ZnThN2 (space group Pmmn) by TASK -> electron effective mass 0.30 m_e
Rb2SnCd2Te4 (space group C2/m) by GGA-PBEsol -> electron effective mass 0.26 m_e
CaZrP2O8 (space group P-3m1) by SCAN -> electron effective mass 0.76 m_e
BaSr2Tl4O9 (space group R32) by GGA-PBEsol (remark: doubtful: the gap is so narrow that the bands may be inverted) -> electron effective mass 0.32 m_e
PbCd5Te3S3 (space group P1) by SOGGA -> electron effective mass 0.17 m_e
Sb3GaP4 (space group P3m1) by WC -> electron effective mass 0.45 m_e
GeTl2Se2O8 (space group R-3m) by GGA-PBEsol -> electron effective mass 0.57 m_e
BaSrMgMoO6 (space group F-43m) by r²SCAN -> electron effective mass 1.12 m_e
Pb2CdSnTe4 (space group R3m) by TASK -> electron effective mass 0.15 m_e
Ba2Sc2O5 (space group C2/m) by r²SCAN -> electron effective mass 0.95 m_e
Ba2P2O7 (space group C2/m) by HSE -> electron effective mass 0.53 m_e
Ba5Bi2OS (space group P4/mmm) by GGA-PBEsol -> electron effective mass 0.17 m_e
NaSrRhF6 (space group P312) by r2SCAN+SOC (remark: doubtful) -> electron effective mass 4.54 m_e
Y2ScGaN4 (space group Pmmm) by WC -> electron effective mass 0.18 m_e
BaSr3SSe3 (space group Pmmm) by GGA-PBEsol (remark: doubtful) -> electron effective mass 0.39 m_e
Ba2SiGeO6 (space group P21) by vdW-DF2 -> electron effective mass 0.46 m_e
ordered BaSe2.5S0.5 (space group C2) by r²SCAN -> electron effective mass 0.69 m_e
ordered ZnS0.2Te0.8 (space group Imm2) by DFT-LDA -> electron effective mass 0.10 m_e
AsSe2S3F (space group P1) by DFT-LDA (remark: doubtful) -> electron effective mass 0.76 m_e
Ba2Pb3SnS6 (space group C2) by TASK -> electron effective mass 0.27 m_e
Ba2Ca2BiTe2Br (space group I4/mmm) by GGA-PBEsol (remark: doubtful) -> electron effective mass 0.33 m_e
Ca2IrH5 (space group I4mm) by SOGGA -> electron effective mass 0.60 m_e
AgZn2AlS4 (space group I-42m) by r2SCAN+D4 -> electron effective mass 0.22 m_e
gallium orthovanadate (GaVO4) (space group I4_1/a) by HISS -> electron effective mass 1.94 m_e